Simulation summary

Within HSE06, the scandium interstitial in c-silicon (lowest-energy configuration for each charge state) (remark: a charge isn't stable at this strain) is found to have a formation energy relative to the unstrained crystal at -2% biaxial strain in the (001) plane, most stable orientation, defect charge +3, Fermi energy at the valence band edge of 565 meV and a formation energy relative to the unstrained crystal at +2% biaxial strain in the (001) plane, most stable orientation, defect charge +3, Fermi energy at the valence band edge of 234 meV.
The tungsten-silicon pair (W_Hf–Si_Hf) in monoclinic hafnium oxide in P21/c, No. 14 (charge +2, C1 symmetry, atom: the defect's Si, with 4 O as neighbours) was studied in r2SCAN, where its on-site force constant along the stiffest axis (all other atoms fixed) equals 41.9 eV/Å², its middle eigenvalue of the on-site force-constant matrix with all other atoms held fixed equals 37.7 eV/Å² and its self-force constant along the softest principal axis with the rest of the lattice frozen equals 26.8 eV/Å².
An In atom (bonded to 6 O; 3.77 Å from the defect) (the higher in coupling of 2 such) at an O vacancy (charge +2; the missing O was bonded to 2 In, 1 Ga and 1 Zn; nearest metals Ga at 2.3 Å, In at 2.3 Å, In at 2.5 Å, Zn at 2.7 Å and In at 3.6 Å) in amorphous oxide with a metal composition of In:Ga:Zn = 4:1:1 was studied in r2SCAN (remark: such values missed their lab check, which had only other elements; a learned potential made the glass; includes a lasting rearrangement of the glass), where its nuclear quadrupole interaction constant C_Q(¹¹⁵In) equals 282 MHz and its η_Q equals 0.88.
Within RPBE//rev-vdW-DF2, *SiHBr → *SiH + *Br on TaSi2(10-12) (Si-terminated) (remark: not checked against measurements; the surface itself rearranges) is found to have an energy change of the surface reaction, each species adsorbed on its own of -0.32 eV.
the gas-phase reaction Ti(NMe2)3(OMe) → TiH(NMe2)3 + HCHO was studied in transition-state theory on ωB97M(2)//PBE0-D3(BJ) (remark: not checked against measurements; the saddle lies below the separated products), where its log10 k_uni (s⁻¹) in the high-pressure limit at 200 °C equals -15.0, its log10 k_uni (s⁻¹) in the high-pressure limit at 300 °C equals -10.2 and its log10 k_uni (s⁻¹) in the high-pressure limit at 400 °C equals -6.8.
Within RPBE//rev-vdW-DF2, the TiBr4* + Al* -> TiBr3* + AlBr* step on the Al-terminated Al3Ti(110) slab (remark: the program warned about an electronic state) is found to have an E_act vs. separately adsorbed reactants of 0.47 eV.
The reaction In(hfac)2* + F* + Hhfac(g) → In(hfac)3* + HF(g) at a top In atom (originally bonded to 3 O and 3 F) on fluorinated In2O3(111) surface of the bixbyite phase at a F coverage of 3.4 nm⁻² (periodic surface cell, 1.78 nm² in area) was studied in r2SCAN+rVV10 (remark: not checked against measurements; a state may be metastable), where its reaction energy ΔE for taking up the ligand equals 1.02 eV.
Cleavage fracture on a (111) plane decorated with Ti_Al substitutional defects in aluminum (Al) in Fm-3m, No. 225 (Ti areal density 3.63 nm⁻², i.e. 1 per 4 in-plane primitive cells, uncharged cell, interlayer spacing 2.30 Å at the cut) was studied in PBEsol on rescaled r2SCAN geometries (remark: the same calculation in r2SCAN missed its lab check; may be of another magnetic state), where its segregation energy per Ti atom from the bulk to the relaxed fracture surface (negative for an embrittler) equals 0.41 eV and its change in relaxed work of separation ΔW_sep/W_sep,0 relative to the pure crystal equals 12.0 %.
the gas-phase reaction BCl3 + NH3 → BCl2(NH2) + HCl was studied in PBE0-D3(BJ) (remark: not checked against measurements), where its reaction enthalpy change, ΔH_rxn (298 K) equals -52.2 kJ mol⁻¹ and its ΔrS(298 K, 1 bar) equals -1 J/(mol K).
Mg-decorated Σ5 (210)[001] symmetric tilt GB in face-centred cubic Rh (taking the place of rhodium atoms, 1.24 solute atoms per square nanometre) was studied in r2SCAN + Landauer transport (remark: this method missed its lab check on pure metals' clean boundaries; may not be converged), where its increase in resistance-area product over the clean boundary equals 0.065 fΩ m², its specific resistance (resistance × area) equals 0.373 fΩ m², its mean electron reflectance equals 46.8 % and its area-normalised Landauer conductance, G/A equals 1.254 ×10¹⁵ S/m².
Within rev-vdW-DF2, atomic H on CH2CHCH2-precovered Mo(110) (1.8 CH2CHCH2/nm²) (slab area 1.12 × 10⁻¹⁴ cm² per cell) is found to have a net atoms-in-molecules (AIM) charge of the adsorbate of -0.47 e, a ΔΦ_ads of -0.01 eV and a wavenumber of the stiffest harmonic adsorbate mode of 1142 cm-1.
Within harmonic transition-state theory on RPBE//rev-vdW-DF2, the elementary step Si(CH3)(CHCH2)* + * → SiCHCH2* + CH3* on Cu(111) is found to have a log10 of the rate constant of the forward reaction in s⁻¹ at 200 °C of 1.9, a log10 of the rate constant of the forward reaction in s⁻¹ at 300 °C of 3.9, a log10 of the rate constant of the forward reaction in s⁻¹ at 400 °C of 5.3 and a log10 of the backward rate constant in site⁻¹ s⁻¹ at 300 °C and unit coverages of 9.6.
gaseous NbF4⁻ (singlet, anion of: niobium tetrafluoride) was studied in ωB97M-V//ωB97X-D3(BJ), where its relative electronic energy of the triplet (singlet = 0) equals 0.41 eV.
graphitic-like hexagonal AlN (planarity enforced) with all-In cation columns along c making up 8.33% of the cation sites (σ = 0, Al44In4N48 supercell) was studied in PBEsol (remark: not checked against measurements), where its lattice constant a equals 3.332 Å and its c-axis length equals 4.248 Å.
Within r2SCAN+rVV10//rev-vdW-DF2, the reaction CH3F* → CH3* + F* on Ru(0001) (remark: not checked against measurements) is found to have an energy change of the surface reaction, each species adsorbed on its own of -1.45 eV.
Within r2SCAN with half a core hole, an O atom (neighbours Ga at 1.85 Å (which has 4 O), Zn at 1.87 Å (3 O), Zn at 2.00 Å (5 O)) in amorphous oxide with a metal composition of In:Ga:Zn = 2:1:1 (defect-free quenched configuration #2, spectral broadening 1 eV, measured ZnO peak used as the energy calibration standard) (remark: not checked against measurements; a learned potential made the glass) is found to have an oxygen K-edge photoabsorption cross section at peak 1 of 4 of 0.78 Mb, an O K-edge XANES peak height (absolute cross section, 2nd of 4 peaks) of 0.97 Mb, an O K-edge absorption cross section at the 3rd of 4 peaks of 1.01 Mb and a σ_peak (O K-edge, peak 4 of 4) of 0.78 Mb.
Within PBEsol, wurtzite GaN with Sc on 50% of the cation sites ((0001) film at 0% biaxial strain, one quasi-random Ga24Sc24N48 cell, lowest unconstrained path found for polarization reversal in 48 formula units) (remark: not checked against measurements) is found to have an energy barrier to polarisation reversal, ΔE_b of 60.3 meV per formula unit.
Within r2SCAN-D4//ωB97X-D3(BJ), gaseous SF5 (name: sulfur pentafluoride) is found to have an adiabatic ionization energy of 9.84 eV.
Within r2SCAN with HSE06 band edges, a ruthenium-on-aluminum substitution in wurtzite aluminum nitride (under the most favourable growth conditions for the dopant, Δμ_Ru = 0 eV and Δμ_Al = -2.23 eV relative to the elemental phases) (remark: an unsure finite-size correction; not checked against measurements) is found to have a charge-state +3 formation energy (E_F at the VB maximum) of 0.27 eV, a charge-state -3 formation energy (E_F at the VB maximum) of 18.20 eV and a charge-state -4 formation energy (E_F at the VB maximum) of 24.40 eV.
gaseous Cu(C7H12NS2)2 (C7H12NS2 has SMILES S=C([S-])N1CCCCCC1) (from the crystal with space group P21/c, 2 formula units per primitive cell) was studied in r2SCAN on an unrelaxed geometry taken from a crystal, where its energy of the S = 3/2 state relative to the S = 1/2 state equals 326 kJ/mol.
Within r2SCAN+rVV10, atomic Cl adsorbed on bare tetragonal SrTiO3(001), TiO2-ended (coverage of 0.83 nm⁻²) (remark: not checked against measurements; a self-trapped state could be lower; the gap nearly closes, so it's sensitive to the cell and method; the real surface's reconstruction is left out) is found to have an adsorbate binding energy E_b (more negative = stronger binding) of -1.87 eV and an adsorption energy relative to ½ Cl2 of -0.56 eV.
Within HSE06, the vacancy-boron pair (V_Ga–B_Ga) in alpha-gallium nitride (charge -2, spin 1/2, about C1 symmetry, nucleus: Ga with 4 N at 1.93 to 1.99 Å, 4.36 Å from the atom with the most spin) (remark: the isotropic part lacks core polarization) is found to have an isotropic hf interaction constant a of ⁶⁹Ga of 38.4 MHz and a ⁶⁹Ga anisotropic hyperfine parameter b (A∥ = a + 2b) of 6.50 MHz.
the gas-phase reaction SiH3OCH(CH2N(CH3)2)(CH3) → Hdmap + SiH2 (Hdmap: 1-dimethylamino-2-propanol) was studied in optB88-vdW//PBE0-D3(BJ) (remark: the same calculation in ωB97M-V missed its lab check on main-group barriers; the saddle lies below the separated products), where its transition-state enthalpy relative to reactants at 298 K, one step equals 236.5 kJ mol⁻¹.
Within transition-state theory on ωB97M-V//r2SCAN+rVV10, WF6 adsorbed on amorphous SiO2 with 4.1 OH per nm² (1.45 nm² cell, gas at 10 Pa) (remark: not checked against measurements; one patch of a glass that a learned potential made; the slab has a lower form) is found to have a base-10 logarithm of the equilibrium fractional coverage of the intact adsorbate at 250 °C, without reactions of -7.3.
the Ga–Zr pair (neutral atoms, isolated) (lowest state found, referenced to the free atoms) was studied in scalar-relativistic MP2 (remark: not checked against measurements), where its interaction energy at a separation of 0.4 Å equals 3727.6 eV, its interaction energy at a separation of 0.45 Å equals 2656.0 eV, its interaction energy at a separation of 0.5 Å equals 1955.5 eV, its interaction energy at a separation of 0.6 Å equals 1069.7 eV, its interaction energy at a separation of 0.7 Å equals 589.7 eV and its interaction energy at a separation of 0.8 Å equals 347.5 eV.
Within RPBE + Boltzmann transport with electron-phonon scattering, CdCu2Zr in Fm-3m, No. 225 (remark: the same calculation in r2SCAN missed its lab check) is found to have a phonon-limited electrical resistivity at 295 K of 18.2 micro-ohm cm and a phonon-limited electron mean free path at 295 K, calculated as ρλ divided by the phonon-limited resistivity of 8.95 nm.
(Al, F)-codoped ZrO2 in the antipolar Pbca structure (3.12% cation and 1.56% anion substitution, respectively) (stress-free, Zr31AlO63F SQS supercell, one configuration) was studied in LDA (remark: not checked against measurements), where its energy relative to the polar orthorhombic Pca2_1 phase equals -4.5 meV per formula unit.
Within rev-vdW-DF2, the band of the bend of SiH bonded to two Ge and Si (2 modes per cell) at the reacting site after the step Si2H6(g) → Si2H5* + H* (at the two atoms of one dimer (bare Si and bare Si)) on clean Si0.25Ge0.75(001)-2×1 (computational cell 2.5 nm² in area) (remark: the product may have lower forms) is found to have an ω_harm (intensity-weighted mean) of 580 cm-1.
The ligand transfer F* + SnCl4 → Cl* + SnFCl3, which hands Cl to a top Zn atom (originally bonded to 4 F and 1 O) on fluorinated wurtzite ZnO(10-10), with 11.9 F per nm² (1.34 nm² cell) was studied in ωB97M-V//r2SCAN+rVV10 (remark: not checked against measurements; the surface is metastable, as it has a lower form), where its initial-state adsorption energy E_ads (negative values indicate binding) equals -0.94 eV, its reaction energy from the separated reactants to the separated products equals -0.22 eV, its reaction energy before product desorption, relative to the separated reactants equals -1.26 eV and its energy change on desorption of the gaseous product equals 1.04 eV.
a polar Pca2_1 ZrO2(001) slab between the (0001) faces of two zirconium electrodes shorted together (8 cation planes thick, hcp Zr strained to fit the film, abrupt single-domain model, polarization counted from cubic fluorite, at the interface that the polarization points toward) was studied in r2SCAN+rVV10 (remark: not checked against measurements; the electrode is strained by up to 6.2%; an electrode reconstructed; the film reconstructed here), where its vertical distance between the outermost film cations and the electrode's surface plane equals 2.76 Å, its electrode rumpling (first atomic layer) equals 0.71 Å, its areal charge density σ of the nearer electrode half from Bader analysis equals 5.15 e/nm², its mean Bader charge on the outermost oxygen atoms of the film equals -1.42 e and its height of the film's outermost O atom relative to its last cation plane equals 1.63 Å.
gaseous La(NH2) (name: amidolanthanum) was studied in ωB97M-V//ωB97X-D3(BJ), where its multiplicity of the electronic ground state equals 1.
the gas-phase dissociative electron attachment e⁻ + BuPO3H2 → nBu⁻ + PO(OH)2 (parent molecule: butylphosphonic acid) was studied in PBE0-D3(BJ)//ωB97X-D3(BJ) (remark: not checked against measurements), where its reaction threshold energy from thermochemistry at 0 K equals 3.93 eV.